{"formula": "Fr2ReI6", "sg": "Fm-3m", "xc": "r2SCAN+rVV10", "mean atoms-in-molecules (AIM) basin volume for Fr [Å^3]": 42.4, "mean atoms-in-molecules (AIM) basin volume for Re [Å^3]": 17.3, "mean atoms-in-molecules (AIM) basin volume for I [Å^3]": 46.0}
{"formula": "Hf2PrLiN4", "sg": "Cmcm", "xc": "DFT-r2SCAN", "mean atoms-in-molecules (AIM) basin volume for Li [Å^3]": 2.4, "mean atoms-in-molecules (AIM) basin volume for Pr [Å^3]": 17.0, "mean atoms-in-molecules (AIM) basin volume for Hf [Å^3]": 10.7, "mean atoms-in-molecules (AIM) basin volume for N [Å^3]": 14.2}
{"formula": "Bi6YLa5", "sg": "C2/m", "xc": "r2SCAN+rVV10", "mean atoms-in-molecules (AIM) basin volume for La [Å^3]": 25.0, "mean atoms-in-molecules (AIM) basin volume for Y [Å^3]": 18.5, "mean atoms-in-molecules (AIM) basin volume for Bi [Å^3]": 47.1}
{"formula": "Y2MnCo3Ge4", "sg": "P-4m2", "xc": "DFT-r2SCAN", "mean atoms-in-molecules (AIM) basin volume for Y [Å^3]": 15.0, "mean atoms-in-molecules (AIM) basin volume for Mn [Å^3]": 13.9, "mean atoms-in-molecules (AIM) basin volume for Co [Å^3]": 14.8, "mean atoms-in-molecules (AIM) basin volume for Ge [Å^3]": 18.8}
{"formula": "SrAl12O19", "sg": "P63/mmc", "xc": "DFT-r2SCAN", "mean atoms-in-molecules (AIM) basin volume for Sr [Å^3]": 15.4, "mean atoms-in-molecules (AIM) basin volume for Al [Å^3]": 3.3, "mean atoms-in-molecules (AIM) basin volume for O [Å^3]": 12.6}
{"formula": "NpRbCs2Cl6", "sg": "P21/c", "xc": "r2SCAN+U", "mean atoms-in-molecules (AIM) basin volume for Cs [Å^3]": 41.0, "mean atoms-in-molecules (AIM) basin volume for Rb [Å^3]": 28.4, "mean atoms-in-molecules (AIM) basin volume for Np [Å^3]": 21.0, "mean atoms-in-molecules (AIM) basin volume for Cl [Å^3]": 38.4}
{"formula": "β-K2CO3", "sg": "C2/c", "xc": "DFT-r2SCAN", "mean atoms-in-molecules (AIM) basin volume for K [Å^3]": 19.1, "mean atoms-in-molecules (AIM) basin volume for C [Å^3]": 3.6, "mean atoms-in-molecules (AIM) basin volume for O [Å^3]": 17.1}
{"formula": "Cu4Pt5Pd", "sg": "P4/mmm", "xc": "DFT-r2SCAN", "mean atoms-in-molecules (AIM) basin volume for Pd [Å^3]": 14.0, "mean atoms-in-molecules (AIM) basin volume for Pt [Å^3]": 16.8, "mean atoms-in-molecules (AIM) basin volume for Cu [Å^3]": 10.1}